r2SCAN+rVV10 run on clean W(110), surface W atom (bonded to H and 10 W, and to C of the adsorbate; level with the adsorbate-free surface's top heavy atom) beside the adsorbed product of the step Me* → CH2* + H* (earlier: Me is adsorbed alone), coverage 0.88 per nm² (remark: the product may have lower forms) finished: W–H bond length = 1.99 angstrom, length of the shortest tungsten–tungsten bond = 2.71 angstrom, longest W-W bond distance = 3.24 angstrom, d(W–C_ads) = 2.20 angstrom